When Lu₂O₂(CN₂) (No. 164) (temperature: 1600) is calculated with PET-MAD, by classical dynamics, the mean α_L (300–1600 K) from uMLIP molecular dynamics is 10.3 ppm/K.

We ran r2SCAN0 on 2H-silver aluminate and found that its formation energy from the elements is -2.21 eV atom⁻¹.

When LaHS (P63/mmc) is calculated with DFT-r2SCAN, the incompressibility is 83 GPa.

We ran Boltzmann equation in r2SCAN, with Au's mass set to 63.5 on Au2InGaO4 (P-3m1) (temperature: 300, mass of: Au, mass: 63.5) and found that its κ_l,avg (300 K, BTE, r2SCAN, mass of one element modified) is 13.83 W/mK, its lattice thermal conductivity along the most conductive direction at 300 K (BTE, r2SCAN, atomic mass of one element changed) is 20.90 W/mK, its κ_lat along the lowest-conductivity axis (T = 300 K, BTE, r²SCAN, mass of one atomic species changed) is 10.29 W/mK, its r2SCAN-BTE phonon thermal conductivity anisotropy factor (highest/lowest direction) at 300 K after changing the atomic mass of one element is 2.03, its mean phonon thermal conductivity of the isotopically pure crystal at 300 K from the Boltzmann transport equation in r2SCAN, with the mass of one element altered is 13.88 W/mK and its mean relative phonon linewidth at 300 K (BTE, r2SCAN, one element's mass changed) is 2.07 %.

We ran r2SCAN, for the best-conducting or the mean polarisation on Fe₅Co₄ (No. 139) (remark: above a zero of ε1 at 2.41 eV that is too damped to count) and found that its lowest plasmon energy ħω_p (highest-conductivity or averaged polarization) is 6.97 eV.

We ran DFT-r2SCAN on Dy₂Co₅B₄ (No. 69) and found that its average volume per atom is 11.1 Å³ per atom.

We ran DD-r2SCANH on Mg2SiO4 (Fd-3m) and found that its DD-r²SCANH direct–fundamental gap difference E_g,dir − E_g is 0.02 eV.

We ran r2SCAN, with HSE06's ε∞ on ZrVO4 (P2/c) and found that its static dielectric constant ε_0 is 24.9.

When MoTeSe (P-3m1) is calculated with r2SCAN's bands fitted to HSE06's (with spin-orbit coupling), the band gap used in the calculation (HSE06 with spin-orbit coupling) is 0.94 eV.

We ran DFT-HSE06 on Mg₂BiN (No. 62) and found that its density is 5.58 g cm⁻³ and its energy above the convex hull of competing phases is 260 meV atom⁻¹.

When the TiRhSi(102) surface (No. 62) is calculated with DFT-r2SCAN, the surface energy γ is 2.42 J/m².

We ran DFT-HSE06 on ZnTaO₃ (No. 2) and found that its theoretical minimum direct band gap is 2.95 eV.